Computed values

| crystal | symmetry | system | functional | remark | result |
|---|---|---|---|---|---|
| gas-phase W(CO)2(NH3) fragmentation yielding W(CO)2 and NH3 | - | - | CCSD(T)//ωB97X-D3(BJ) | not checked against measurements | bond dissociation energy (BDE) at 0 K 1.49 eV |
| α-Al2O3 | R-3c | W at the Al position, minimum-energy configuration at every charge state | r2SCAN | not checked against measurements | Ω_rel at q = 0 9.8 Å^3 |
| single W adatom on clean NiSi(010) (Pnma setting with b as the shortest axis) | - | - | r2SCAN+rVV10 | this method missed its lab check on barriers; the thin slab distorts; the surface is metastable, as it has a lower form | minimum activation energy for surface diffusion by hopping 2.406 eV |
| cation-codoped polar orthorhombic ZrO2 containing In (12.5% of cation sites) and Nb (12.5% of cation sites) | - | unstressed, disorder represented by a single Zr24In4Nb4O64 quasirandom cell | r2SCAN | not checked against measurements | a 5.296 Å; lattice constant b 5.053 Å; lattice constant c 5.094 Å |
| the aqueous cleavage of the Si-O bond of Si(OCH3)2(CH2CH2CH3)-OCH3 by acid hydrolysis with H3O⁺ | - | 3 further explicit waters, etchant at 1 mol/L, associative path | PBE0-D3(BJ)/SMD//B3LYP-D4 | this method missed its lab check; the change with temperature is unreliable; probably too high, as the hydronium must stay beside the bond | log10 of the reaction rate per bond in 1/s from the Eyring equation at 80 °C with 1 M etchant -2.1; log10 of the reaction rate per bond in 1/s from the Eyring equation at 160 °C with 1 M etchant -1.1 |
| porous carbon-doped oxide (SiCOH) with a methyl-to-silicon ratio of 2:3 (Si27C18O45H54 supercell) | - | reaction Si-CH3 + H2O → Si-OH + CH4 of one molecule with one Si-CH3 bond, averaged over 3 representative bonds | rev-vdW-DF2 on r2SCAN+rVV10 geometries | the same calculation in r2SCAN+rVV10 missed its lab check on reaction energies; the glass is a bond-switching model | reaction energy (relative to the gas-phase molecule and pristine glass, by-product in the gas phase, negative if exothermic) -1.04 eV |
| an extra Ru atom in amorphous Ta2O5 | - | charge -1, Fermi level at mid-gap, mean over cells' lowest sites | r2SCAN | not checked against measurements; a learned potential made the glass; charge or spin leaves the guest in some cells | incorporation energy with respect to bulk Ru 4.24 eV; solution energy referenced to the isolated Ru atom -2.03 eV |
| wurtzite InN | - | vacancy on the In sublattice, q = -3, defect density 1×10²⁰ cm⁻³, without phonon-carrier scattering, orientational average | PBEsol (partly with r2SCAN force constants) + T-matrix and Boltzmann transport | the same calculation in r2SCAN missed its lab check on dopants that give free carriers; the defect's scattering is probably a little low; the host's gap nearly or wholly closes in this functional; a lower structure may have been missed; this charge state may not be the stable one | κ_ph at 300 K for a 20 nm phonon-boundary scattering length 7.26 W/(m·K); κ_ph at 300 K for a 100 nm phonon-boundary scattering length 12.5 W/(m·K); κ_ph at 300 K for a 1000 nm phonon-boundary scattering length 19.7 W/(m·K) |
| melt-quenched amorphous InGaZnO4 (quench rate 270 K/ps) | - | O atom (bonded to 1 In, 1 Ga and 1 Zn; 3.28 Å from the defect) at an O vacancy holding one H (charge +1; as H on metal; the missing O was bonded to 1 In, 1 Ga and 2 Zn; nearest metals Zn at 1.6 Å, In at 2.2 Å, Zn at 2.6 Å, Ga at 3.1 Å and In at 3.4 Å) | HSE06 on r2SCAN geometries | such values missed their lab check; a learned potential made the glass; includes a lasting rearrangement of the glass | ¹⁷O C_Q 6.13 MHz |
| bare Ru(0001) | - | reaction [C4H11O3P]* + Ru(tmm)(CO)3 → [C4H11O3P]Ru(tmm)(CO)2* + CO (Ru(tmm)(CO)3 = tricarbonyl(trimethylenemethane)ruthenium) at a full inhibitor layer of butylphosphonic acid (bound by BuPO3H2 → PC4H10O3* + ½ H2; 5.7 per nm²), less one molecule per cell,, 1.57 nm² cell, gas at 10 Pa | transition-state theory on r2SCAN+rVV10 | not checked against measurements; from a constrained structure, not a true saddle; the final products' energy is unknown; the reference layer relaxed to a lower form; with estimated vibrations | log10 of the net rate per site in s⁻¹ at 150 °C, ignoring competing reactions -46.6; log10 of the net rate per site in s⁻¹ at 250 °C, ignoring competing reactions -37.9; log10 of the net rate per site in s⁻¹ at 350 °C, ignoring competing reactions -32.0 |
| a-SiO2 slab with 4.1 surface OH per nm² | - | reaction O-H* + HfCp(NMe2)3 → O-Hf(C5H5)(NMe2)2* + HNMe2 (HfCp(NMe2)3 = (cyclopentadienyl)tris(dimethylamido)hafnium) at a full inhibitor layer of butanoic acid (bound by nPrCOOH + OH* → C4H7O2* + H2O; 3.4 per nm²), less one molecule per cell,, 10 Pa gas pressure, 1.45 nm² cell | transition-state theory on r2SCAN+rVV10 | not checked against measurements; from a constrained structure, not a true saddle; one patch of a glass that a learned potential made; the slab has a lower form; with estimated vibrations | log10 of the first-order pre-exponential factor for reaction of the adsorbed species in s⁻¹ at 250 °C 10.2; log k (base 10, k in s⁻¹) for the surface reaction from the adsorbed state at 250 °C 11.3; log10(k_−1/s⁻¹) for the reverse step at 250 °C 5.3; log10 of the reactive sticking coefficient at 250 °C 0.0 |
| In-Ga-Zn oxide (amorphous, 1:1:4 metal atomic ratio) | - | O atom (bonded to 3 In and 1 Zn; 3.35 Å from the defect) at an O vacancy (charge +2; the missing O was bonded to 2 In and 2 Zn; nearest metals Zn at 2.4 Å, In at 2.4 Å, In at 2.4 Å, Zn at 2.9 Å and Zn at 3.4 Å) | r2SCAN | such values missed their lab check; a learned potential made the glass | ¹⁷O C_Q -2.52 MHz; quadrupolar asymmetry parameter η_Q 0.53 |
| wurtzite GaN | P63mc | Sc on Ga's site next to a vacancy of Ga, net spin 2 μB at charge -1 and 1 μB at charge -2 | DD-r2SCAN | - | offset ΔQ of the potential energy curve minima for charge states -1 and -2 1.73 amu^½ Å; max. atomic displacement, -1/-2 0.11 Å |
| dissociative ionization of gaseous P(OH)2 to P(OH)⁺ + OH + 2e⁻ by electron impact | - | - | CCSD(T)//ωB97X-D3(BJ) | not checked against measurements | thermochemical reaction threshold ΔE(0 K) 12.47 eV |
| 4H-SiC | - | pair made of As at the Si position and a native C interstitial, 4H polytype, charge 0, spin 1/2, on the hexagonal site of Si, about Cs symmetry, nucleus: C with 1 C at 1.40 Å and 3 Si at 1.83 to 1.88 Å, 1.4 Å from the atom with the most spin | HSE06 | - | isotropic HFCC for ¹³C -4.28 MHz; dipolar ¹³C hyperfine coupling constant T (A∥ = a_iso + 2T) 13.0 MHz; N↑ − N↓ in the atom's Voronoi cell 0.132 electrons; net s-electron spin within the atom's projector augmented-wave sphere 0.001 electrons; integrated p spin density inside the atomic PAW sphere 0.058 electrons |
| reactant complex of the gas-phase reaction Si(OCH3)3(CH2CH2CH3) + Si(OH)3(Si(OH)3) → Si(OCH3)2(Si(OH)3)(CH2CH2CH3) + Si(OH)3(OCH3) | - | singlet; second reactant: a molecular model of an oxygen vacancy, which is an Si-Si bond; surface modeled: silica | ωB97X-D3(BJ) | - | silicon–oxygen distance for the bond that the reaction cleaves 1.65 Å; Mayer bond order for the silicon–oxygen bond that undergoes cleavage in the reaction 1.11; length of the Si-Si bond cleaved in the reaction 2.33 Å; Mayer index for the Si–Si bond that undergoes scission 0.88; Si–Si distance (bond formed in the reaction) 4.19 Å; bond order (Mayer) of the Si-Si bond created by the reaction 0.00 |